Calculated properties

We ran HSE06 on the complex formed by Ti substituting for Hf and the O vacancy in m-hafnium oxide (charge 0, spin 1, on the O site with 3 Hf at a mean 2.08 Å, about C1 symmetry, nucleus: O with 3 Hf at 2.05 to 2.10 Å, 3.65 Å from the atom with the most spin) and found that its isotropic part of the ¹⁷O hyperfine tensor is -3.97 MHz, its b(¹⁷O) in A∥ = a + 2b is -1.29 MHz, its eQV_zz/h at the ¹⁷O nucleus is 0.75 MHz, its quadrupole asymmetry parameter is 0.65, its spin density integrated over the atom's Voronoi cell is 0.034 electrons and its Ns↑ − Ns↓ in the atom's PAW sphere is 0.001 electrons.
We ran HSE06 on the O vacancy in alpha-quartz silica (charge +1, spin 1/2, about C1 symmetry, nucleus: O with 2 Si at 1.61 Å, 3.58 Å from the atom with the most spin) (remark: this charge is never the stable one) and found that its isotropic part of the ¹⁷O hyperfine tensor is -3.25 MHz, its b(¹⁷O) in A∥ = a + 2b is -0.68 MHz, its eQV_zz/h at the ¹⁷O nucleus is -5.41 MHz, its quadrupole asymmetry parameter is 0.22, its spin density integrated over the atom's Voronoi cell is 0.010 electrons and its net p-electron spin within the atom's projector augmented-wave sphere is 0.002 electrons.
We ran DD-PBE0 on HSE06 geometries on antisite Zn on the In sublattice in IGZO in No. 10 (Ga and Zn ordered in rows, charge +1, spin 1, on the In site with 6 O at a mean 2.19 Å, about Cs symmetry, nucleus: O with 2 Zn at 2.04 to 2.05 Å and 2 In at 2.16 to 2.22 Å, 2.61 Å from the atom with the most spin, mean of 2 alike) and found that its isotropic part of the ¹⁷O hyperfine tensor is -12.1 MHz, its b(¹⁷O) in A∥ = a + 2b is -24.9 MHz, its eQV_zz/h at the ¹⁷O nucleus is -5.84 MHz and its spin density integrated over the atom's Voronoi cell is 0.314 electrons.
We ran HSE06 on the complex formed by N substituting for O and the Al vacancy in corundum (alumina) (charge -3, spin 1/2, about C1 symmetry, nucleus: O with 4 Al at 1.83 to 1.97 Å, 2.67 Å from the atom with the most spin) and found that its isotropic part of the ¹⁷O hyperfine tensor is -8.73 MHz, its b(¹⁷O) in A∥ = a + 2b is -2.94 MHz, its eQV_zz/h at the ¹⁷O nucleus is 2.19 MHz, its quadrupole asymmetry parameter is 0.28, its spin density integrated over the atom's Voronoi cell is 0.016 electrons and its Ns↑ − Ns↓ in the atom's PAW sphere is 0.001 electrons.